DFT results

| Formula | Functional | Remark | Formation energy (against CH4(g) and H2(g)) [eV] |
|---|---|---|---|
| cyclo[CCCHCHCHCH](ads) on Ru(0001) | r2SCAN+rVV10//rev-vdW-DF2 | the same calculation in rev-vdW-DF2 missed its lab check | 6.65 |